{"formula": "non-crystalline SiO2 carrying 4.1 OH per nm² of surface", "case": "surface O atom (bonded to Si, and to Sn of the adsorbate; 0.4 Å below the adsorbate-free surface's top heavy atom) beside reacted Sn(NMe2)4 (turned into C8H25N4Sn (with H from the slab, on O)), 0.69 nm⁻² coverage", "xc": "r²SCAN on r²SCAN+rVV10 geometries", "remark": "one small patch, and a learned potential made the glass; the surface is metastable, as it has a lower form; other products may be lower", "Bader charge on O in the ground state [e]": -1.50, "final-state Bader charge of O, including the core-hole charge [e]": -0.86}
{"formula": "4H-SiC", "sg": "P63mc", "case": "O on C's site, 4H polytype, charge 0, on the C site with 4 Si at 1.89 Å, atom: O with 2 Si at 1.68 Å, part of the defect", "xc": "r2SCAN", "ground-state Bader charge of O [e]": -1.66}
{"formula": "pristine tungsten (110) substrate", "case": "O atom (in C5O5W; bonded to C, and to W of the surface) of reacted W(CO)6 (split into C5O5W (on W) and CO (on W)), 0.88 nm⁻² coverage", "xc": "r²SCAN on r²SCAN+rVV10 geometries", "remark": "other products may be lower", "Bader charge on O in the ground state [e]": -1.13, "final-state Bader charge of O, including the core-hole charge [e]": -0.75, "extra electrons in the adsorbate's Bader volumes with the core hole relative to the ground state (overestimate of charge transfer)": 0.87}
{"formula": "α-aluminum(III) oxide", "sg": "R-3c, #167", "case": "(Ge_Al–V_Al) defect complex, charge -2, atom: O with 2 Al at 1.80 Å and 1 Ge at 1.85 Å, 1.9 Å from the defect", "xc": "r2SCAN", "ground-state Bader charge of O [e]": -1.53, "defect-induced change in the Bader charge on oxygen [e]": 0.15}
{"formula": "InGaZnO4", "sg": "P2/m", "case": "W on In's site, Ga and Zn ordered in rows, charge +3, on the In site with 6 O at 2.15 to 2.21 Å, atom: O with 1 W at 1.87 Å, 1 Zn at 2.15 Å and 2 In at 2.30 to 2.48 Å, 1.9 Å from the defect", "xc": "r2SCAN", "ground-state Bader charge of O [e]": -1.18, "defect-induced change in the Bader charge on oxygen [e]": 0.10}
{"formula": "hydroxylated m-ZrO2(-111) at a bridging OH coverage of 4.5 nm⁻²", "case": "O atom (in C3H5O2; bonded to C; accepting 2 H bonds from O) of reacted EtCOOH (split into C3H5O2 (on Zr) and H (on O)), 0.75 nm⁻² coverage", "xc": "r²SCAN on r²SCAN+rVV10 geometries", "remark": "other products may be lower", "Bader charge on O in the ground state [e]": -1.25, "final-state Bader charge of O, including the core-hole charge [e]": -0.72, "extra electrons in the adsorbate's Bader volumes with the core hole relative to the ground state (overestimate of charge transfer)": 0.20}
{"formula": "hydroxylated monoclinic HfO2(-111), with 2.3 terminal OH and 2.3 bridging OH per nm²", "case": "surface O atom (bonded to 3 Hf, and to Hf of the adsorbate; 1.3 Å below the adsorbate-free surface's top heavy atom) beside the adsorbed product of the step O-Hf(NEtMe)3* + H2O → O-Hf(NEtMe)2(OH)* + HNEtMe (earlier: Hf(NEtMe)4 binds at O-H and loses NEtMe as HNEtMe), coverage 0.76 per nm²", "xc": "r²SCAN on r²SCAN+rVV10 geometries", "remark": "the product may have lower forms", "Bader charge on O in the ground state [e]": -1.36, "final-state Bader charge of O, including the core-hole charge [e]": -0.83}
{"formula": "gaseous tris(tert-butoxo)bismuth (Bi(OtBu)3)", "case": "O atom (bonded to C and Bi; one of 3 alike), isolated-molecule calculation", "xc": "r²SCAN on r²SCAN+rVV10 geometries", "Bader charge on O in the ground state [e]": -1.15, "final-state Bader charge of O, including the core-hole charge [e]": -0.70, "max–min spread in initial-state O 1s chemical shifts among like atoms [eV]": 0.11}
{"formula": "NiAl", "sg": "Pm-3m", "case": "interstitial O, another low site, O next to 3 Al and 2 Ni, 1.47 Å from the nearest ideal Ni site", "xc": "r2SCAN", "net Bader charge of oxygen [e]": -1.63, "Bader atomic volume of oxygen [Å^3]": 9.9}
{"formula": "TiN", "sg": "Fm-3m", "case": "O on N's site at the coherent twin boundary through the cations on (111)", "xc": "r2SCAN", "Bader charge on O at the site closest to the fault plane [e]": -1.44, "shortest interatomic distance from O at the site adjacent to the fault plane (closest site) [Å]": 2.172, "Bader charge of O far from the fault [e]": -1.46, "distance between O and its closest neighboring atom, far from the fault [Å]": 2.207, "relaxation volume at a bulk-like site far from the fault plane [Å^3]": 0.8}
{"formula": "beta-Ga2O3", "sg": "C2/m", "case": "Be on Ga's site, charge -1, on the Ga site with 4 O at 1.84 to 1.87 Å", "xc": "r2SCAN", "average Bader charge of 2 O atoms 1.6 Å from the defect center [e]": -1.40, "net Bader charge of one oxygen atom located 1.7 Å from the centre of the defect [e]": -1.42, "net Bader charge of one oxygen atom located 1.8 Å from the centre of the defect [e]": -1.39, "average Bader charge of 2 Ga atoms 2.9 Å from the defect center [e]": 1.90, "average Bader charge of 4 Ga atoms 3.2 Å from the defect center [e]": 1.98, "net Bader charge of one gallium atom located 3.3 Å from the centre of the defect [e]": 1.99}
{"formula": "hafnium zirconate", "sg": "Pc, #7", "case": "(Al_Hf–F_O) defect complex, polar orthorhombic, layer-by-layer Hf/Zr ordering on (001), defect charge 0, O site (nearest neighbors: 2 Hf at 2.04–2.13 Å, 1 Zr at 2.17 Å)", "xc": "r2SCAN", "net Bader charge of one oxygen atom located 3.6 Å from the centre of the defect [e]": -1.35, "net Bader charge of one zirconium atom located 3.7 Å from the centre of the defect [e]": 2.66, "net Bader charge of one oxygen atom located 3.7 Å from the centre of the defect [e]": -1.33, "net Bader charge of one hafnium atom located 3.8 Å from the centre of the defect [e]": 2.65}